{"compound": "silicon aluminum magnesium oxide glass (Si₀.₅₆Al₀.₃₆Mg₀.₀₈O₁.₇₄)", "method": "r²SCAN+rVV10", "remark": "a learned potential made the glass", "k_min(300 K) in the Cahill-Pohl model [W/(m·K)]": 1.2, "Cahill–Pohl κ_min in the high-temperature limit [W/(m·K)]": 1.4, "v_L [km/s]": 6.46, "transverse acoustic velocity [km/s]": 3.74}
{"compound": "Ge-Te-As glass (39 at.% Te and 13 at.% As, balance Ge)", "method": "r²SCAN+rVV10", "remark": "a learned potential made the glass; its conductivities tend to be high", "k_min(300 K) in the Cahill-Pohl model [W/(m·K)]": 0.34, "Cahill–Pohl κ_min in the high-temperature limit [W/(m·K)]": 0.35, "v_L [km/s]": 2.80, "transverse acoustic velocity [km/s]": 1.54}
{"compound": "As-Se-S-Si glass (31 at.% Se, 27 at.% S and 11 at.% Si, balance As)", "method": "r²SCAN+rVV10", "remark": "a learned potential made the glass; its conductivities tend to be high", "k_min(300 K) in the Cahill-Pohl model [W/(m·K)]": 0.29, "Cahill–Pohl κ_min in the high-temperature limit [W/(m·K)]": 0.30, "v_L [km/s]": 2.38, "transverse acoustic velocity [km/s]": 1.28}
{"compound": "amorphous Si95Al5 oxide", "method": "r²SCAN+rVV10", "remark": "a learned potential made the glass; the cells have voids", "k_min(300 K) in the Cahill-Pohl model [W/(m·K)]": 1.1, "Cahill–Pohl κ_min in the high-temperature limit [W/(m·K)]": 1.2, "v_L [km/s]": 5.97, "transverse acoustic velocity [km/s]": 3.64}